Simulation summary

orthorhombic SnSi₂CGe₂(010) surface (Imm2, no. 44), 3.8 Å film by DFT-LDA -> work function Φ 4.65 eV
tetragonal AuSrSi₃(100) surface (I4mm, no. 107), 4.4 Å film by GGA-PBEsol -> work function Φ 4.15 eV
Sc2Te3, As substituting for Te (6-fold site) in a sheet, 8.33% As by vdW-DF-cx -> work function Φ 5.63 eV
TaWO4 (Cmmm), (010) surface, 10.7 Å film by DFT-LDA -> work function Φ 4.94 eV
hexagonal close-packed Ru(10-10) surface, 7.0 Å film by GGA-PBEsol -> work function Φ 4.95 eV [observed: work function 4.6 eV (single crystal, (10-10) face, recommended from several methods)]
α-ZrSi(001) surface, 7.9 Å film by GGA-PBEsol -> work function Φ 3.95 eV
tetragonal Ga₃Zr(100) surface (I4/mmm, no. 139), 3.9 Å film by r²SCAN -> work function Φ 3.96 eV
orthorhombic WP₂(010) surface, 16.7 Å film by revPBE -> work function Φ 4.81 eV
orthorhombic Mo₂C(010) surface, 9.0 Å film by GGA-PBEsol -> work function Φ 4.24 eV [observed: Mo2C (phase not stated): work function 4.74 eV]
rhombohedral AlVO₃(0001) surface (R-3, no. 148), 13.6 Å film by GGA-PBE -> work function Φ 3.09 eV
monoclinic Al₃Cu₂Ag(100) surface (C2, no. 5), 4.5 Å film by optB88-vdW -> work function Φ 4.42 eV
niccolite (NiAs), (11-20) surface plane, 3.6 Å film by GGA-PBE -> work function Φ 4.62 eV
tetragonal SnCuO₂ (P4mm, no. 99), 2D form, 1 layer by PBEsol+D3 -> work function Φ 5.21 eV
FeB-type TiSi(001) surface (Pnma, no. 62), 7.4 Å film by GGA-PBEsol -> work function Φ 4.12 eV
trigonal GaCuOS(11-20) surface (P3m1, no. 156), 6.9 Å film by revPBE (remark: doubtful) -> work function Φ 4.95 eV
CuBr2, sheet by GGA-PBE -> work function Φ 5.98 eV
Ta2NbN3 (P-62m), (10-10) surface, 18.0 Å film by GGA-PBEsol -> work function Φ 4.70 eV
θ-TaN(11-20) surface, 7.3 Å film by GGA-PBEsol -> work function Φ 4.47 eV [observed: TaN (phase not stated): work function 4.3 eV (film, approximate, gate metal)]
hexagonal ordered Hf₀.₂₅Ti₀.₇₅(0001) surface (P6₃/mmc, no. 194), 9.3 Å film by DFT-LDA -> work function Φ 4.54 eV
tetragonal TaTe₄(110) surface (P4/mcc, no. 124), 13.8 Å film by r²SCAN -> work function Φ 3.97 eV
rhombohedral Ti₂CN(10-10) surface (R-3m, no. 166), 5.2 Å film by GGA-PBEsol -> work function Φ 3.99 eV
D023 Al₃Hf(100) surface (I4/mmm, no. 139), 9.8 Å film by GGA-PBE -> work function Φ 4.33 eV
LaNiSi (I41md), (110) surface, 7.3 Å film by r²SCAN -> work function Φ 3.37 eV
HfSeTe, point defect P_Se in a sheet, under +2.4% of biaxial strain in its plane, 12.5% P by GGA-PBE -> work function Φ 5.51 eV